MgSiO3 post-perovskite [Cmcm], In_Si, 1 of 12 replaced by HSE06 (remark: doubtful: it includes the strain energy of another functional's geometry) -> energy of substitution 7.66 eV
rhombohedral O8 Sr3 V2 [R-3m], Te_V, 1 of 4 replaced by HSE06 -> energy of substitution 8.03 eV
orthorhombic Bi1 Ga1 Ir2 Nb2 [Fdd2], Os_Ir, 1 of 8 replaced by SCAN+rVV10 (remark: doubtful: it includes the strain energy of another functional's geometry) -> energy of substitution 1.71 eV
tetragonal Ag1 In1 Sn1 Te4 [I-4], Nb_Sn, 1 of 5 replaced by PBEsol -> energy of substitution 0.86 eV
monoclinic Ga4 In3 N8 Sc1 [Pm], As_N (site 8 of 8), 1 of 16 replaced by MS-B86bl (remark: doubtful: it includes the strain energy of another functional's geometry) -> energy of substitution 0.88 eV
rhombohedral F6 Mn1 Ni1 [R-3], Mg_Mn, 1 of 4 replaced by PBEsol -> energy of substitution -0.39 eV
tetragonal Pt1 S1 [P42/mmc], In_Pt, 1 of 16 replaced by PBEsol -> energy of substitution 0.18 eV
MoP2 [Cmc21], Al substituting for Mo, 1 in 12 by HSE06 -> energy of substitution 2.95 eV
monoclinic Ag1 In1 Sr1 Zn2 [C2], Pd_Ag, 1 of 5 replaced by vdW-DF3-opt2 -> energy of substitution -0.75 eV
D022 NbPd3, Hf_Pd (site 1 of 2), 1 of 27 replaced by r2SCAN-L (remark: doubtful: it includes the strain energy of another functional's geometry) -> energy of substitution 0.35 eV
211 MAX phase Ti2AlC, Sb_Al, 1 of 8 replaced by r2SCAN+SOC -> energy of substitution -0.50 eV
monoclinic Al1 O6 Sc1 Y2 [P21/c], La_Y, 1 of 8 replaced by HSE06 -> energy of substitution 0.52 eV
orthorhombic Hf1 O3 Sr1 [Pnma], K_Sr, 1 of 8 replaced by HSE06 (remark: doubtful: it includes the strain energy of another functional's geometry) -> energy of substitution 5.55 eV
cubic H6 La1 Na1 Os1 [F-43m], Ba_Na, 1 of 8 replaced by HSE06 (remark: doubtful: it includes the strain energy of another functional's geometry) -> energy of substitution 1.24 eV
LaPtSn [P31m], Sb substituting for Sn, 1 in 9 by r2SCAN+rVV10 -> energy of substitution 0.23 eV
rhombohedral Ga1 In1 O4 Zn1 [R3m], Ir_In, 1 of 7 replaced by r²SCAN -> energy of substitution 3.17 eV
rhombohedral In3 Pd4 [R-3], Zn_In, 1 of 12 replaced by PET-OMat-S (machine-learned potential) -> energy of substitution -0.05 eV
orthorhombic Al1 As4 Ga2 In1 [Pmm2], Fe_Ga (site 1 of 2), 1 of 8 replaced by HSE06 (remark: doubtful: it includes the strain energy of another functional's geometry) -> energy of substitution 1.34 eV
triclinic Br4 Rb1 [P1], Ba_Rb (9-fold site), 1 of 6 replaced by LDA (remark: doubtful: it includes the strain energy of another functional's geometry) -> energy of substitution -2.16 eV
rhombohedral In3 S2 Se2 [R3m], N_S (site 1 of 2), 1 of 8 replaced by MACE-MPA-0 (machine-learned potential) -> energy of substitution 1.33 eV
monoclinic Os1 Sb1 Te1 [P21/c], Ir_Os, 1 of 16 replaced by PET-MAD-S 1.6 (machine-learned potential) -> energy of substitution -0.80 eV
Sr2MgTeO6 [C2/m], Lu substituting for Sr, 1 in 6 by PET-OMAD-S (machine-learned potential) -> energy of substitution 1.50 eV
cubic Ag1 In1 Ni4 [F-43m], Au_Ag, 1 of 4 replaced by HSE06 (remark: not the ground state; doubtful) -> energy of substitution -0.21 eV
Ca5Ga3 [Fmmm], Ba substituting for Ca (4-fold site), 1 in 20 by PBEsol -> energy of substitution 0.33 eV